crystal; symmetry; functional; net magnetization [μ_B/atom]
NaMgAl(CN2)F4; Pnma; DFT (r2SCAN); 0.00
Hg2Cd; P6/mmm; DFT (r2SCAN); 0.00
CsRbPd2Te4; C2221; DFT (r2SCAN); 0.00
Rb3TlF6; I4/mmm; DFT (r2SCAN); 0.00